First-principles data

Calculations on Sn–VO–Sc complex (threefold O site) in polar-phase HfO2 for Δμ(O) = −2 eV with VASP (PBEsol, Makov-Payne) yield a lattice relaxation energy for the first electron of 1.19 eV, an optical trap energy of the first electron of 3.69 eV, a U value of the defect of -0.285 eV and an E_bind of 0.829 eV.